Computed values

amorphous 2:1:3 indium-gallium-zinc oxide, O atom (bonded to 4 In; 3.83 Å from the defect) at an O vacancy holding two H (charge +2; as one H on metal and a hydroxyl; the missing O was bonded to 3 In and 1 Zn; nearest metals In at 2.0 Å, Zn at 2.3 Å, In at 2.4 Å, In at 2.8 Å and Zn at 2.8 Å) by HSE06 on r2SCAN geometries (remark: such values missed their lab check; a learned potential made the glass) => ¹⁷O C_Q -2.69 MHz
amorphous Ga-Zn-O with Ga:Zn = 1:5, O atom (bonded to 4 Zn; 3.21 Å from the defect) at an O vacancy holding two H (charge +2; as one H on metal and a hydroxyl; the missing O was bonded to 1 Ga and 3 Zn; nearest metals Ga at 1.8 Å, Zn at 1.9 Å, Zn at 2.5 Å, Ga at 3.2 Å and Zn at 3.2 Å) by r2SCAN (remark: such values missed their lab check; a learned potential made the glass) => ¹⁷O C_Q -0.97 MHz, electric-field-gradient (EFG) asymmetry η 0.54
amorphous In-Zn-O with In:Zn = 1:5, O atom (bonded to 2 In and 2 Zn at 1.98 to 2.16 Å), defect-free, quenched sample 6 by HSE06 on r2SCAN geometries (remark: such values missed their lab check; a learned potential made the glass) => ¹⁷O C_Q 4.68 MHz
Ga2O3 in the amorphous state, O atom (bonded to 3 Ga; 2.68 Å from the defect) at an O vacancy holding two H (charge +2; as one H on metal and a hydroxyl; the missing O was bonded to 3 Ga; nearest metals Ga at 1.8 Å, Ga at 1.9 Å, Ga at 2.3 Å, Ga at 3.0 Å and Ga at 3.7 Å) by LAK on r2SCAN geometries (remark: such values missed their lab check; a learned potential made the glass) => ¹⁷O C_Q 5.64 MHz
amorphous In-Zn oxide (In:Zn = 1:1), O atom (bonded to 3 In and 1 Zn at 1.98 to 2.27 Å), defect-free, quenched sample 7 by r2SCAN (remark: such values missed their lab check; a learned potential made the glass) => ¹⁷O C_Q -2.52 MHz, electric-field-gradient (EFG) asymmetry η 0.85
amorphous In-Ga-Zn oxide (In:Ga:Zn = 1:3:6), O atom (bonded to 1 In, 2 Ga and 1 Zn; 3.91 Å from the defect) at interstitial H (charge -1; as H on metal; nearest metals Zn at 1.6 Å, Zn at 1.8 Å, Ga at 2.5 Å, Zn at 3.1 Å and Zn at 3.3 Å) by LAK on r2SCAN geometries (remark: such values missed their lab check; a learned potential made the glass; usually not the lowest form at this charge) => ¹⁷O C_Q 3.00 MHz
a-InGaZnO4 obtained at a quenching rate of 270 K ps⁻¹, O atom (bonded to 2 In and 1 Zn; 3.93 Å from the defect) at interstitial H (charge +1; as a hydroxyl; nearest metals Zn at 2.3 Å, Zn at 2.6 Å, In at 2.7 Å, Ga at 2.7 Å and Zn at 2.7 Å) by r2SCAN (remark: such values missed their lab check; a learned potential made the glass) => ¹⁷O C_Q 2.53 MHz, electric-field-gradient (EFG) asymmetry η 0.30
amorphous In-Ga oxide (In:Ga = 1:1), O atom (bonded to 2 In and 1 Ga at 1.92 to 2.15 Å), defect-free, quenched sample 6 by r2SCAN (remark: such values missed their lab check; a learned potential made the glass) => ¹⁷O C_Q 3.86 MHz, electric-field-gradient (EFG) asymmetry η 0.34
amorphous 3:2:1 indium-gallium-zinc oxide, O atom (bonded to 4 In and 1 Zn; 3.05 Å from the defect) at an O vacancy holding one H (charge -1; as H on metal; the missing O was bonded to 2 In, 1 Ga and 1 Zn; nearest metals Zn at 1.8 Å, Ga at 2.0 Å, In at 2.2 Å, In at 2.6 Å and In at 3.3 Å) by LAK on r2SCAN geometries (remark: such values missed their lab check; a learned potential made the glass; it may ionize in a larger cell; metals trap two of the electrons, and in HSE06 such forms are almost never as stable as charge +1; includes a lasting rearrangement of the glass) => ¹⁷O C_Q -2.07 MHz
amorphous Ga-Zn-O with Ga:Zn = 1:2, O atom (bonded to 1 Ga and 3 Zn at 1.90 to 2.10 Å), defect-free, quenched sample 6 by r2SCAN (remark: such values missed their lab check; a learned potential made the glass) => ¹⁷O C_Q -2.89 MHz, electric-field-gradient (EFG) asymmetry η 0.79
amorphous In-Zn-O with In:Zn = 1:3, O atom (bonded to 1 In and 3 Zn; 3.67 Å from the defect) at an O vacancy (charge +2; the missing O was bonded to 1 In and 3 Zn; nearest metals Zn at 2.3 Å, In at 2.3 Å, Zn at 2.6 Å, Zn at 2.7 Å and Zn at 2.7 Å) by LAK on r2SCAN geometries (remark: such values missed their lab check; a learned potential made the glass) => ¹⁷O C_Q 3.81 MHz
amorphous Ga-Zn-O with Ga:Zn = 2:1, O atom (bonded to 2 Ga and 1 Zn at 1.81 to 2.07 Å), defect-free, quenched sample 4 by HSE06 on r2SCAN geometries (remark: such values missed their lab check; a learned potential made the glass) => ¹⁷O C_Q 5.52 MHz
amorphous 2:3:1 indium-gallium-zinc oxide, O atom (bonded to 2 In and 1 Ga at 1.80 to 2.21 Å), defect-free, quenched sample 6 by r2SCAN (remark: such values missed their lab check; a learned potential made the glass) => ¹⁷O C_Q 5.09 MHz, electric-field-gradient (EFG) asymmetry η 0.38
amorphous In-Ga-O with In:Ga = 1:5, O atom (bonded to 2 In and 1 Ga at 1.93 to 2.13 Å), defect-free, quenched sample 7 by r2SCAN (remark: such values missed their lab check; a learned potential made the glass; the sign means little, as η is near 1) => ¹⁷O C_Q -5.18 MHz, electric-field-gradient (EFG) asymmetry η 0.95
amorphous 5:1:6 indium-gallium-zinc oxide, O atom (bonded to 2 In, 1 Ga and 1 Zn; 2.90 Å from the defect) at interstitial H (charge -1; as a hydroxyl; nearest metals Ga at 2.4 Å, In at 2.5 Å, Ga at 2.5 Å, Zn at 2.6 Å and Zn at 2.6 Å) by HSE06 on r2SCAN geometries (remark: such values missed their lab check; a learned potential made the glass; it may ionize in a larger cell; metals trap two of the electrons, and in HSE06 such forms are almost never as stable as charge +1; includes a lasting rearrangement of the glass) => ¹⁷O C_Q -1.89 MHz
amorphous 1:2:1 indium-gallium-zinc oxide, O atom (bonded to 1 In and 3 Ga; 3.86 Å from the defect) at interstitial H (charge -1; as a hydroxyl; nearest metals Ga at 2.5 Å, Ga at 2.5 Å, Ga at 2.8 Å, In at 2.8 Å and In at 3.0 Å) by HSE06 on r2SCAN geometries (remark: such values missed their lab check; a learned potential made the glass; it may ionize in a larger cell; metals trap two of the electrons, and in HSE06 such forms are almost never as stable as charge +1; includes a lasting rearrangement of the glass; the sign means little, as η is near 1) => ¹⁷O C_Q -1.53 MHz
amorphous Ga-Zn-O with Ga:Zn = 5:1, O atom (bonded to 3 Ga at 1.80 to 2.01 Å) (the lower in coupling of 2 such), defect-free, quenched sample 6 by HSE06 on r2SCAN geometries (remark: such values missed their lab check; a learned potential made the glass) => ¹⁷O C_Q 4.33 MHz
amorphous 2:1:2 indium-gallium-zinc oxide, O atom (bonded to 3 In and 1 Ga; 3.11 Å from the defect) at an O vacancy (charge +2; the missing O was bonded to 2 In and 1 Ga; nearest metals Ga at 2.0 Å, In at 2.2 Å, In at 2.5 Å, Ga at 3.3 Å and Zn at 3.6 Å) by HSE06 on r2SCAN geometries (remark: such values missed their lab check; a learned potential made the glass; includes a lasting rearrangement of the glass) => ¹⁷O C_Q 2.27 MHz
amorphous In-Zn-O with In:Zn = 1:2, O atom (bonded to 3 In and 1 Zn at 1.97 to 2.28 Å), defect-free, quenched sample 6 by HSE06 on r2SCAN geometries (remark: such values missed their lab check; a learned potential made the glass) => ¹⁷O C_Q -2.36 MHz
In2O3 in the amorphous state, O atom (bonded to 4 In at 2.11 to 2.44 Å), defect-free, quenched sample 5 by HSE06 on r2SCAN geometries (remark: such values missed their lab check; a learned potential made the glass) => ¹⁷O C_Q -3.17 MHz
amorphous 1:4:1 indium-gallium-zinc oxide, O atom (bonded to 3 In and 1 Ga; 3.61 Å from the defect) at interstitial H (charge -1; as a hydroxyl; nearest metals Ga at 2.2 Å, Ga at 2.7 Å, Ga at 2.7 Å, Ga at 2.8 Å and In at 3.0 Å) by LAK on r2SCAN geometries (remark: such values missed their lab check; a learned potential made the glass; metals trap two of the electrons, and in HSE06 such forms are almost never as stable as charge +1; includes a lasting rearrangement of the glass) => ¹⁷O C_Q 2.61 MHz
amorphous Ga-Zn-O with Ga:Zn = 1:1, O atom (bonded to 2 Ga and 1 Zn; 2.84 Å from the defect) at an O vacancy (charge 0; the missing O was bonded to 2 Ga and 1 Zn; nearest metals Ga at 1.5 Å, Ga at 1.6 Å, Zn at 2.3 Å, Zn at 3.3 Å and Ga at 3.6 Å) by HSE06 on r2SCAN geometries (remark: such values missed their lab check; a learned potential made the glass) => ¹⁷O C_Q 4.17 MHz
amorphous 2:1:1 indium-gallium-zinc oxide, O atom (bonded to 3 In and 1 Ga at 1.89 to 2.48 Å), defect-free, quenched sample 8 by r2SCAN (remark: such values missed their lab check; a learned potential made the glass) => ¹⁷O C_Q -3.71 MHz, electric-field-gradient (EFG) asymmetry η 0.47
amorphous In-Ga-O with In:Ga = 1:2, O atom (bonded to 1 In and 2 Ga; 3.72 Å from the defect) at interstitial H (charge -1; as H on metal; nearest metals Ga at 1.6 Å, Ga at 1.8 Å, Ga at 2.9 Å, Ga at 3.1 Å and In at 3.2 Å) by LAK on r2SCAN geometries (remark: such values missed their lab check; a learned potential made the glass; usually not the lowest form at this charge; includes a lasting rearrangement of the glass) => ¹⁷O C_Q 3.84 MHz
amorphous In-Ga oxide (In:Ga = 2:1), O atom (neighbours Ga at 1.97 Å (which has 4 O), Ga at 2.10 Å (5 O), In at 2.12 Å (6 O), In at 2.23 Å (7 O); 1.89 Å from the defect) at an O vacancy (charge +2; the missing O was bonded to 2 In and 1 Ga; nearest metals Ga at 2.0 Å, In at 2.3 Å, In at 2.5 Å, Ga at 2.7 Å and In at 3.0 Å) by LAK on r2SCAN geometries (remark: such values missed their lab check; a learned potential made the glass) => ¹⁷O C_Q 1.65 MHz, electric-field-gradient (EFG) asymmetry η 0.80
amorphous In-Ga-O with In:Ga = 3:1, O atom (bonded to 2 In and 1 Ga; 3.59 Å from the defect) at an O vacancy with one H 2.3 Å away (charge -1; as H on metal; the missing O was bonded to 3 In; the metals nearest to the vacant site are In at 1.3 Å, In at 2.0 Å, In at 2.5 Å, In at 3.7 Å and In at 3.8 Å) by HSE06 on r2SCAN geometries (remark: such values missed their lab check; a learned potential made the glass; the structure isn't a minimum in HSE06; it may ionize in a larger cell; metals trap two of the electrons, and in HSE06 such forms are almost never as stable as charge +1) => ¹⁷O C_Q 6.30 MHz
amorphous In-Zn oxide (In:Zn = 2:1), O atom (bonded to 4 In; 3.96 Å from the defect) at interstitial H (charge +1; as a hydroxyl; nearest metals Zn at 2.4 Å, Zn at 2.5 Å, In at 2.6 Å, Zn at 2.6 Å and Zn at 3.0 Å) by LAK on r2SCAN geometries (remark: such values missed their lab check; a learned potential made the glass) => ¹⁷O C_Q -2.65 MHz
amorphous In-Ga-Zn oxide (In:Ga:Zn = 1:1:2), O atom (bonded to 1 In, 1 Ga and 2 Zn; 3.43 Å from the defect) at interstitial H (charge -1; as a hydroxyl; nearest metals Zn at 2.5 Å, Zn at 2.5 Å, Zn at 2.7 Å, Ga at 2.8 Å and In at 3.1 Å) by HSE06 on r2SCAN geometries (remark: such values missed their lab check; a learned potential made the glass; it may ionize in a larger cell; metals trap two of the electrons, and in HSE06 such forms are almost never as stable as charge +1; includes a lasting rearrangement of the glass) => ¹⁷O C_Q 2.92 MHz
amorphous 5:1:3 indium-gallium-zinc oxide, O atom (bonded to 2 In and 2 Zn at 1.99 to 2.28 Å), defect-free, quenched sample 5 by HSE06 on r2SCAN geometries (remark: such values missed their lab check; a learned potential made the glass) => ¹⁷O C_Q -1.63 MHz
amorphous 4:1:1 indium-gallium-zinc oxide, O atom (bonded to 3 In; 3.95 Å from the defect) at interstitial H (charge -1; as H on metal; nearest metals Zn at 1.7 Å, In at 1.8 Å, Ga at 2.8 Å, In at 3.3 Å and In at 3.4 Å) by r2SCAN (remark: such values missed their lab check; a learned potential made the glass; usually not the lowest form at this charge) => ¹⁷O C_Q 5.93 MHz, electric-field-gradient (EFG) asymmetry η 0.26
amorphous 3:1:1 indium-gallium-zinc oxide, O atom (bonded to 2 In and 1 Zn; 3.45 Å from the defect) at an O vacancy (charge 0; the missing O was bonded to 2 In and 2 Zn; nearest metals Zn at 1.6 Å, Zn at 1.8 Å, In at 1.8 Å, In at 2.5 Å and Zn at 3.7 Å) by r2SCAN (remark: such values missed their lab check; a learned potential made the glass) => ¹⁷O C_Q 4.39 MHz, electric-field-gradient (EFG) asymmetry η 0.46
amorphous 10:1:1 indium-gallium-zinc oxide, O atom (bonded to 4 In; 3.08 Å from the defect) at an O vacancy holding one H (charge -1; as H on metal; the missing O was bonded to 2 In and 1 Ga; nearest metals In at 1.6 Å, In at 2.1 Å, Ga at 2.4 Å, Zn at 3.6 Å and In at 3.9 Å) by LAK on r2SCAN geometries (remark: such values missed their lab check; a learned potential made the glass; it may ionize in a larger cell; metals trap two of the electrons, and in HSE06 such forms are almost never as stable as charge +1) => ¹⁷O C_Q -2.79 MHz